First-principles data

Mg2In (P-62m) | DFT-r2SCAN | lowest principal value of ρ_e-ph at 300 K from the r2SCAN functional: 9.80 μΩ-cm | resistivity ratio of the least conductive to the most conductive direction at the r2SCAN level: 1.63 | Ziman resistivity ρ_e-ph at T = 77 K (r²SCAN): 2.60 μΩ-cm | phonon-limited (1/ρ)(dρ/dT) at T = 300 K from r2SCAN: 0.35 % per K | Drude momentum relaxation time at T = 300 K calculated with r²SCAN: 9.7 fs | ħω_p (r²SCAN): 6.18 eV
KSr3SiCl3 (Pm-3m) | r²SCAN+rVV10 | theoretical density: 3.02 g/cm³ | energy relative to competing phases: 5 meV per atom | E_coh: 3.79 eV atom⁻¹